Computed values

According to r2SCAN meta-GGA, rhombohedral Ba2BiSbO6 ((0001) plane strained biaxially by -1%) (remark: doubtful: two programs disagree under PBEsol) has a shortest Ba–neighbor distance in the first coordination shell of 2.753 Å and a maximum distance from Ba to its first-shell neighbors of 2.753 Å.